First-principles data

atomic carbon occupying a subsurface interstice of the stepped Ru(10$\bar{1}$5) facet (1.0 C atoms/nm², most stable site 2.15 to 4.3 Å deep) was studied in rev-vdW-DF2, where its C height above the topmost atoms of the clean surface equals -3.56 Å, its nearest-neighbor C–Ru distance equals 2.00 Å and its Bader net atomic charge Q(C) equals -0.79 e.

Within CCSD(T)//ωB97X-D3(BJ), the gas-phase dissociative ionization e⁻ + LaPhCl2 → LaPhCl⁺ + Cl + 2 e⁻ (remark: not checked against measurements) is found to have a reaction threshold energy from thermochemistry at 0 K of 10.58 eV.

t-phase ZrO$_2$ (P42/nmc) with 6.25% Nd (cation-site basis) and 1.56% compensating O vacancies (O-site basis) (clamped to the polar phase's (001) plane at 0% biaxial strain, in its own lowest orientation, one quasi-random Zr30Nd2O63 cell) was studied in r2SCAN+rVV10, where its Born effective charge Z* of Nd (average) equals 4.14 e, its Born effective charge Z* of Zr (average) equals 5.39 e and its Born effective charge Z* of O (average) equals -2.70 e.

An O atom (bonded to 2 In and 2 Zn; 3.28 Å from the defect) at an O vacancy holding one H (charge +1; as H on metal; the missing O was bonded to 1 In and 2 Zn; nearest metals Zn at 1.9 Å, In at 1.9 Å, Zn at 2.4 Å, In at 3.4 Å and In at 3.5 Å) in non-crystalline In-Zn oxide of metal composition In:Zn = 2:1 was studied in DFT-r2SCAN (remark: such values missed their lab check; a learned potential made the glass), where its NQCC C_Q for ¹⁷O equals 5.53 MHz and its quadrupole asymmetry parameter η equals 0.78.